{"formula": "tetragonal SnCdS2", "sg": "P4mm, No. 99", "case": "P = 0.5 GPa", "xc": "revTPSS", "remark": "doubtful", "N(E) within ~0.2 eV of E_F [states/eV per atom]": 0.138}
{"formula": "monoclinic Al3Cu3Ni2", "sg": "C2/m, No. 12", "case": "lattice fixed to that of Ag2Cu3Al3", "xc": "PBEsol", "N(E) within ~0.2 eV of E_F [states/eV per atom]": 0.449}
{"formula": "hexagonal NbHfB4", "sg": "P6/mmm, No. 191", "xc": "WC", "N(E) within ~0.2 eV of E_F [states/eV per atom]": 0.226}
{"formula": "GeTiSe4", "sg": "Cmmm", "xc": "LAK", "N(E) within ~0.2 eV of E_F [states/eV per atom]": 0.246}
{"formula": "orthorhombic Pd2Co3Ge2Si3", "sg": "Cmmm, No. 65", "xc": "AM05", "remark": "doubtful", "N(E) within ~0.2 eV of E_F [states/eV per atom]": 0.543}
{"formula": "tetragonal Ru2CaSrO6", "sg": "I-42m, No. 121", "case": "-0.8% equibiaxial strain in (001)", "xc": "PBEsol", "N(E) within ~0.2 eV of E_F [states/eV per atom]": 0.539, "spin polarisation in the vicinity of the Fermi level [%]": -22.49, "highest spin magnetic moment among all atomic sites [μ_B]": 0.886, "elastic strain energy [meV atom⁻¹]": 1.396, "direction-averaged in-plane stress σ_ip (positive for tension) [GPa]": -2.506}
{"formula": "cubic Ni4N", "sg": "P-43m, No. 215", "xc": "PBE", "N(E) within ~0.2 eV of E_F [states/eV per atom]": 0.891}
{"formula": "hexagonal MoPBr", "sg": "P-6m2, No. 187", "xc": "optB88-vdW", "N(E) within ~0.2 eV of E_F [states/eV per atom]": 1.062}